Computed values

Cu₆Si₂N (Fm3̄m) was studied in r2SCAN, where its formation enthalpy equals 0.29 eV atom⁻¹.